DFT results

DFT-r2SCAN gives Ge at the Zr position paired with C at the O position (Ge_Zr–C_O) in monoclinic ZrO2 [P21/c] (net charge +4, oxygen site of coordination number 3, defect symmetry C1) an average distance between the defect C atom and 2 neighboring O atoms of 1.270 angstrom and a net μ_spin of 0 Bohr magnetons.